Calculated properties

Within DFT (PBEsol), Rb2CoF6 (space group Fm-3m) (-3.6% axial strain in the [001] direction) is found to have a magnetic moment per atom of 0.11 μB/atom.
MnPd2Ga (space group Fm-3m) was studied in DFT (PBEsol), where its magnetic moment per atom equals 1.00 μB/atom.
Cd3ZnSe2Te2 (space group R3m) was studied in HLE17, where its hole effective mass (harmonic mean over directions) equals 0.380 m₀.
YMn2C2 (space group I4/mmm) was studied in r2SCAN meta-GGA (remark: doubtful: it relaxed to a cell whose proportions differ from the given one's by over 8%), where its DOS within ~0.2 eV of EF equals 0.420 states/eV per atom, its spin polarization ratio near the Fermi energy equals -33.15 % and its largest local magnetic moment (spin contribution) equals 1.767 Bohr magnetons.
Fe12Al3Ga (space group Imm2) (non-spin-polarized) was studied in r2SCAN meta-GGA, where its DOS within ~0.4 eV of EF equals 1.939 states/eV per atom.
Re2SSeTe2 (space group P3m1) (on the lattice of W2SSeTe2) was studied in rev-vdW-DF2, where its DOS within ~0.2 eV of EF equals 0.925 states/eV per atom.
Within r2SCAN meta-GGA, Cd3Zn5Te8 (space group R3m) (at 3 GPa) is found to have a mean atomic volume of 29.2 A^3/atom.
Within MS-B86bl, Sn2Se3 (space group R-3m) (remark: doubtful: it includes the strain energy of another functional's geometry) is found to have an E_f of -0.27 eV per atom.